Simulation summary

formula	system	theory	remark	stable charge state with the Fermi level at the VBM of monolayer WSe2 [e]	ground-state defect charge q with ε_F at the monolayer WSe2 conduction-band minimum [e]
interstitial H near the interface of amorphous HfO2 on monolayer WSe2	5.6 Å into the amorphous HfO2 from interface 2, bonded to 1 O at charge +1, bonded to 3 Hf at charge -1	HSE06+D3(BJ)	one site in one model; shallow levels aren't counted	1	-1